{"compound": "a-Al2O3 slab with 7.2 surface OH per nm²", "system": "MoO2Cl2 adsorbed on a full inhibitor layer of butylphosphonic acid (bound by BuPO3H2 + OH* → PC4H10O3* + H2O; 5.4 per nm²), 1.11 nm² surface unit cell", "method": "r2SCAN+rVV10", "remark": "not checked against measurements; one patch of a glass that a learned potential made; the reference layer relaxed to a lower form; the slab has a lower form", "molecular adsorption energy (negative if bound) [eV]": -0.44}
{"compound": "gas-phase protolysis Pt(CH3)3Cp + HCOOH → Pt(HCOO)(CH3)2Cp + CH4", "method": "r2SCAN-D4//ωB97X-D3(BJ)", "remark": "the same calculation in ωB97M-V missed its lab check on activation energies", "activation enthalpy at 298 K (from separated reactants, singlet path) [kJ/mol]": 90.1}